compound	system	method	remark	indium-115 isotropic HFC constant [MHz]	axial hyperfine parameter b for indium-115 (with A∥ = a + 2b) [MHz]
cubic indium oxide	Al_In–Zn_In center, charge 0, spin 1/2, on the In site with 6 O at a mean 2.18 Å and the In site with 6 O at a mean 2.19 Å, about C1 symmetry, nucleus: In with 6 O at 2.11 to 2.28 Å, 4.69 Å from the atom with the most spin	r²SCAN on HSE06 geometries	a lower, rearranged state exists; the isotropic part lacks core polarization	-49.6	2.60